Calculated properties

DFT-HSE06 gives the Nb–F complex (Nb_{Hf}–F_{i}) in m-HfO2 (charge -2, spin 1, about C1 symmetry, nucleus: Nb with 7 O at 2.07 to 2.33 Å, part of the defect and with the most spin) (remark: transition-metal guests' couplings missed their lab check; much of the isotropic part may be the PAW potential's error; the PAW potential put a test molecule's isotropic part far off; the orbital term is left out, and may be large) a principal ⁹³Nb hyperfine value (smallest in size) of -198 MHz, a principal ⁹³Nb hyperfine value (middle in size) of -249 MHz, a principal ⁹³Nb hyperfine value (largest in size) of -260 MHz and a core-polarization part of the isotropic ⁹³Nb hyperfine coupling of -43.2 MHz.